{"formula": "α-Al2O3", "sg": "R-3c, rhombohedral", "case": "C_Al-Mg_Al pair, charge +1, spin 1/2, about C1 symmetry, nucleus: Al with 6 O at 1.86 to 1.96 Å, 1.91 Å from the atom with the most spin", "xc": "r2SCAN on HSE06 geometries", "e²qQ/h of ²⁷Al [MHz]": 1.85, "atomic spin population (Voronoi partitioning) [electrons]": -0.006}
{"formula": "wurtzite AlN", "sg": "P6_3mc, hexagonal", "case": "O_N-Zr_Al pair, charge 0, spin 1, about Cs symmetry, nucleus: Al with 1 O at 1.82 Å and 3 N at 1.85 to 1.88 Å, 3.21 Å from the atom with the most spin, mean of 2 alike", "xc": "DD-PBE0 on HSE06 geometries", "remark": "the ground state is unsure", "e²qQ/h of ²⁷Al [MHz]": 9.14, "atomic spin population (Voronoi partitioning) [electrons]": 0.009}